- dititanium nitride (space group P4_2/mnm), Sc diffusing by the vacancy mechanism, substitutional on the Ti site, paired with a Ti vacancy, chemical potentials limited by the elemental phases or spontaneous vacancy formation, competing compounds neglected: RPBE on r2SCAN geometries (remark: the same calculation in r2SCAN missed its lab check; diffusion in real samples may be far faster) activation energy of diffusion with equilibrium vacancies (Ti-rich) 5.62 eV, activation energy of diffusion with equilibrium vacancies (N-rich) 3.85 eV
- tungsten (space group Pm-3n), Hf diffusing by the vacancy mechanism, W-site substitutional–vacancy pair, vacancy also on the W site: PBEsol on r2SCAN geometries (remark: the same calculation in r2SCAN missed its lab check on differences between solutes) activation energy of diffusion with equilibrium vacancies 6.71 eV, activation energy of diffusion at a fixed vacancy concentration 2.96 eV
- Mo3Si (space group Pm-3n), Zn migration by the vacancy mechanism, on Mo's site, paired with a vacancy of Mo, rich limits set by the pure elements or spontaneous vacancies, ignoring other compounds: DFT-r2SCAN (remark: this method missed its lab check; an upper bound; diffusion in real samples may be far faster) activation energy of diffusion with equilibrium vacancies (Mo-rich) 4.09 eV, activation energy of diffusion with equilibrium vacancies (Si-rich) 3.65 eV
- vanadium aluminum carbide (space group P6_3/mmc), Mg diffusing by the vacancy mechanism, Al-site substitutional–vacancy pair, vacancy also on the Al site: DFT-r2SCAN (remark: this method missed its lab check; diffusion in real samples may be far faster) activation energy of diffusion with equilibrium vacancies (against bulk Al) 3.94 eV
- ditantalum nitride (space group P-31m), Bi diffusing by the vacancy mechanism, substitutional on the Ta site, paired with a Ta vacancy, chemical potentials limited by the elemental phases or spontaneous vacancy formation, competing compounds neglected: PBEsol on r2SCAN geometries (remark: the same calculation in r2SCAN missed its lab check; diffusion in real samples may be far faster) activation energy of diffusion with equilibrium vacancies (Ta-rich) 5.61 eV, activation energy of diffusion with equilibrium vacancies (N-rich) 4.03 eV
- NbN (space group P-6m2), Ca migration by the vacancy mechanism, on Nb's site, paired with a vacancy of Nb, rich limits set by the pure elements or spontaneous vacancies, ignoring other compounds: optB86b-vdW on r2SCAN geometries (remark: the same calculation in r2SCAN missed its lab check; a structure wasn't relaxed in its final electronic state; diffusion in real samples may be far faster) activation energy of diffusion with equilibrium vacancies (Nb-rich) 6.07 eV, activation energy of diffusion with equilibrium vacancies (N-rich) 3.40 eV
- tungsten disilicide (space group I4/mmm), K diffusing by the vacancy mechanism, substitutional on the Si site, paired with a Si vacancy, chemical potentials limited by the elemental phases or spontaneous vacancy formation, competing compounds neglected: optB86b-vdW on r2SCAN geometries (remark: the same calculation in r2SCAN missed its lab check; may not be converged with the cell's size; diffusion in real samples may be far faster) activation energy of diffusion with equilibrium vacancies (W-rich) 1.79 eV, activation energy of diffusion with equilibrium vacancies (Si-rich) 2.25 eV
- molybdenum phosphide (space group P-6m2), Ir diffusing by the vacancy mechanism, substitutional on the Mo site, paired with a Mo vacancy, chemical potentials limited by the elemental phases or spontaneous vacancy formation, competing compounds neglected: PBEsol on r2SCAN geometries (remark: the same calculation in r2SCAN missed its lab check; a structure wasn't relaxed in its final electronic state; a saddle isn't fully relaxed; an upper bound; diffusion in real samples may be far faster) activation energy of diffusion with equilibrium vacancies (Mo-rich) 6.17 eV, activation energy of diffusion with equilibrium vacancies (P-rich) 4.65 eV
- HfB2 (space group P6/mmm), Sc migration by the vacancy mechanism, on Hf's site, paired with a vacancy of Hf, rich limits set by the pure elements or spontaneous vacancies, ignoring other compounds: DFT-r2SCAN (remark: this method missed its lab check; may not be converged with the cell's size; diffusion in real samples may be far faster) activation energy of diffusion with equilibrium vacancies (Hf-rich) 11.31 eV, activation energy of diffusion with equilibrium vacancies (B-rich) 8.10 eV
- Ti5Si3 (space group P63/mcm), Hf migration by the vacancy mechanism, on Ti's site, paired with a vacancy of Ti, rich limits set by the pure elements or spontaneous vacancies, ignoring other compounds: PBEsol on r2SCAN geometries (remark: the same calculation in r2SCAN missed its lab check; a structure wasn't relaxed in its final electronic state; diffusion in real samples may be far faster) activation energy of diffusion with equilibrium vacancies (Ti-rich) 5.87 eV, activation energy of diffusion with equilibrium vacancies (Si-rich) 4.53 eV
- nickel monoaluminide (space group Pm-3m), vanadium diffusing by the vacancy mechanism, substitutional on the Al site, paired with an Al vacancy, chemical potentials limited by the elemental phases or spontaneous vacancy formation, competing compounds neglected: PBEsol on r2SCAN geometries (remark: the same calculation in r2SCAN missed its lab check; diffusion in real samples may be far faster) activation energy of diffusion with equilibrium vacancies (Ni-rich) 3.13 eV, activation energy of diffusion with equilibrium vacancies (Al-rich) 4.25 eV
- palladium silicide (space group P-62m), Mo diffusing by the vacancy mechanism, substitutional on the Pd site, paired with a Pd vacancy, chemical potentials limited by the elemental phases or spontaneous vacancy formation, competing compounds neglected: PBEsol on r2SCAN geometries (remark: the same calculation in r2SCAN missed its lab check; diffusion in real samples may be far faster) activation energy of diffusion with equilibrium vacancies (Pd-rich) 3.11 eV, activation energy of diffusion with equilibrium vacancies (Si-rich) 1.96 eV
- RuTi (space group Pm-3m), In diffusing by the vacancy mechanism, substitutional on the Ti site, paired with a Ti vacancy, chemical potentials limited by the elemental phases or spontaneous vacancy formation, competing compounds neglected: PBEsol on r2SCAN geometries (remark: the same calculation in r2SCAN missed its lab check; an upper bound; diffusion in real samples may be far faster) activation energy of diffusion with equilibrium vacancies (Ru-rich) 4.91 eV, activation energy of diffusion with equilibrium vacancies (Ti-rich) 6.42 eV
- Nb2N (space group P-31m), Ir migration by the vacancy mechanism, on Nb's site, paired with a vacancy of Nb, rich limits set by the pure elements or spontaneous vacancies, ignoring other compounds: optB86b-vdW on r2SCAN geometries (remark: the same calculation in r2SCAN missed its lab check; diffusion in real samples may be far faster) activation energy of diffusion with equilibrium vacancies (Nb-rich) 5.46 eV, activation energy of diffusion with equilibrium vacancies (N-rich) 3.88 eV
- Ni2Si (space group Pnma), Sc migration by the vacancy mechanism, on Ni's site, paired with a vacancy of Ni, axes b < a < c, rich limits set by the pure elements or spontaneous vacancies, ignoring other compounds: optB86b-vdW on r2SCAN geometries (remark: the same calculation in r2SCAN missed its lab check; diffusion in real samples may be far faster) activation energy of diffusion with equilibrium vacancies (Ni-rich) 2.67 eV, activation energy of diffusion with equilibrium vacancies (Si-rich) 1.86 eV
- Ta2AlC (space group P6_3/mmc), Bi diffusing by the vacancy mechanism, Al-site substitutional–vacancy pair, vacancy also on the Al site: RPBE on r2SCAN geometries (remark: the same calculation in r2SCAN missed its lab check; may not be converged with the cell's size; diffusion in real samples may be far faster) activation energy of diffusion with equilibrium vacancies (against bulk Al) 2.86 eV
- titanium silicon carbide (space group P6_3/mmc), Ag diffusing by the vacancy mechanism, Si-site substitutional–vacancy pair, vacancy also on the Si site: DFT-r2SCAN (remark: this method missed its lab check; diffusion in real samples may be far faster) activation energy of diffusion with equilibrium vacancies (against bulk Si) 2.71 eV
- gold (space group Fm-3m), Si diffusing by the vacancy mechanism, Au-site substitutional–vacancy pair, vacancy also on the Au site: optB86b-vdW on r2SCAN geometries (remark: the same calculation in r2SCAN missed its lab check on differences between solutes) activation energy of diffusion with equilibrium vacancies 0.56 eV, activation energy of diffusion at a fixed vacancy concentration -0.05 eV
- zirconium carbide (space group Fm-3m), In diffusing by the vacancy mechanism, substitutional on the Zr site, paired with a Zr vacancy, chemical potentials limited by the elemental phases or spontaneous vacancy formation, competing compounds neglected: DFT-r2SCAN (remark: this method missed its lab check; a lower path may be missing; diffusion in real samples may be far faster) activation energy of diffusion with equilibrium vacancies (Zr-rich) 9.93 eV, activation energy of diffusion with equilibrium vacancies (C-rich) 8.79 eV
- Ti2AlC (space group P6_3/mmc), Pd diffusing by the vacancy mechanism, Al-site substitutional–vacancy pair, vacancy also on the Al site: RPBE on r2SCAN geometries (remark: the same calculation in r2SCAN missed its lab check; diffusion in real samples may be far faster) activation energy of diffusion with equilibrium vacancies (against bulk Al) 3.45 eV
- Ni2Al3 (space group P-3m1), Ag diffusing by the vacancy mechanism, substitutional on the Al site, paired with an Al vacancy, chemical potentials limited by the elemental phases or spontaneous vacancy formation, competing compounds neglected: PBEsol on r2SCAN geometries (remark: the same calculation in r2SCAN missed its lab check; an upper bound; diffusion in real samples may be far faster) activation energy of diffusion with equilibrium vacancies (Ni-rich) 2.75 eV, activation energy of diffusion with equilibrium vacancies (Al-rich) 3.79 eV
- Ag (space group Fm-3m), Ru migration by the vacancy mechanism, on Ag's site, paired with a vacancy of Ag: DFT-r2SCAN (remark: this method missed its lab check on differences between solutes) activation energy of diffusion with equilibrium vacancies 1.91 eV, activation energy of diffusion at a fixed vacancy concentration 1.07 eV
- iridium monosilicide (space group Pnma), Zn diffusing by the vacancy mechanism, Si-site species + V_Si pair, cell setting b < a < c, chemical-potential range cut off by elemental precipitation or spontaneous vacancies, stability against other compounds not imposed: DFT-r2SCAN (remark: this method missed its lab check; diffusion in real samples may be far faster) activation energy of diffusion with equilibrium vacancies (Ir-rich) 2.82 eV, activation energy of diffusion with equilibrium vacancies (Si-rich) 4.29 eV
- titanium diboride (space group P6/mmm), In diffusing by the vacancy mechanism, substitutional on the Ti site, paired with a Ti vacancy, chemical potentials limited by the elemental phases or spontaneous vacancy formation, competing compounds neglected: PBEsol on r2SCAN geometries (remark: the same calculation in r2SCAN missed its lab check; may not be converged with the cell's size; diffusion in real samples may be far faster) activation energy of diffusion with equilibrium vacancies (Ti-rich) 11.16 eV, activation energy of diffusion with equilibrium vacancies (B-rich) 7.77 eV